compound & symmetry & method & calculated lowest direct bandgap [eV] \\
\hline
triclinic K2W4O13 & P-1 & HSE06 hybrid DFT & 3.83 \\